DFT results

A (001) film of RbAgS3 (about 10 Å thick (on the ordered crystal's own axes)) was studied in sX-LDA, where its computed smallest valence-to-conduction band gap at the same k-point equals 2.058 eV. An As-on-Si substitution (AsSi) in hexagonal Co$_{3}$Si [P6$_{3}$/mmc, #194] (1 out of 6) was studied in PBEsol+SOC, where its density of electronic states g(E) within roughly 0.4 eV on either side of the Fermi level equals 1.361 states/eV per atom. Within HISS, P substituting for C in a sheet of Nb2CSe2 (1 in 9) (remark: doubtful: the cells may differ in a second way, such as a distortion that only some of them made, so their differences needn't come from the stated change) is found to have a work function Φ of 5.13 eV. A Mg-on-Sn substitution (MgSn) in tetragonal AZTS [I$\bar{4}$2m, #121] (1 out of 4) was studied in GGA-PBEsol, where its substitutional energy equals -0.56 eV. A neutral Mo-on-Nb antisite in Nb3Mo5 [Im-3m] (32-atom cell) was studied in GGA-PBEsol, where its density of electronic states g(E) within roughly 0.4 eV on either side of the Fermi level equals 0.548 states/eV per atom. a hexagonal AgAlZr(11$\bar{2}$0) slab [P6$_{3}$/mmc, #194] (9.1 Å thick film) was studied in LDA (remark: doubtful: it includes the strain energy of another functional's geometry), where its surface energy σ equals 1.82 J m⁻². a monoclinic MoO$_{2}$Rb$_{2}$S$_{2}$(001) slab [C2/c, #15] (8.4 Å thick film) was studied in LDA, where its conduction band minimum below the vacuum level equals 3.37 eV. A Cd-on-Mo substitution (CdMo) in molybdic anhydride-II [P2$_{1}$/m, #11] (1 out of 8) was studied in GW (G₀W₀@r2SCAN) (remark: doubtful), where its computed widest band gap in the vicinity of the Fermi level equals 1.414 eV. In experiments on undoped MoO3 (Pnma), the optical gap is 3.05 eV. a monoclinic AlCo$_{2}$NiPt$_{2}$(010) slab [C2/m, #12] (7.4 Å thick film) was studied in vdW-DF-cx, where its density of electronic states g(E) within roughly 0.2 eV on either side of the Fermi level equals 1.323 states/eV per atom, its degree of spin polarisation around E$_{F}$ equals -62.76 % and its largest local spin magnetic moment μ$_{spin}$ equals 1.766 μB. A Sb-on-Cd substitution (SbCd) (site 1 of 3) in trigonal Cd$_{3}$HgSe$_{3}$Te [P3m1, #156] (16.7% Sb doping) was studied in GGA-PBEsol, where its computed gap between the highest occupied and lowest unoccupied levels equals 0.000 eV. monoclinic Cd$_{4}$HgSe$_{8}$Zn$_{3}$ [Cm, #8] was studied in r²SCAN, where its length of lattice vector a equals 28.71 Å, its unit-cell edge length b equals 4.199 Å and its unit-cell edge length c equals 7.290 Å. Within GGA-PBEsol, the (10-10) surface of Ca2VIr3 [P63/mmc] (9.5 Å film) is found to have a computed VBM–CBM gap of 0.00 eV. Within GAM, an orthorhombic Co$_{7}$Rh$_{3}$(110) slab [Amm2, #38] (7.8 Å thick film) is found to have a work function Φ of 4.32 eV. The (100) surface of YPd2Au8 [C2/m] (21.6 Å film) was studied in WC (remark: doubtful: it includes the strain energy of another functional's geometry), where its surface energy σ equals 1.54 J m⁻². A neutral Y vacancy (VY) (site 3 of 3) in tetragonal SrY$_{3}$Zn$_{4}$ [P4/mmm, #123] (relative to the pure elements, supercell of 32 atoms) was studied in r²SCAN, where its formation energy equals 2.24 eV. Within SevenNet-l3i5 (machine-learned potential), trigonal CN$_{3}$Nb$_{2}$V$_{2}$ [P3m1, #156] is found to have a lowest ω$_{opt}$(Γ) (< 0 if imaginary) of 84.57 cm^-1.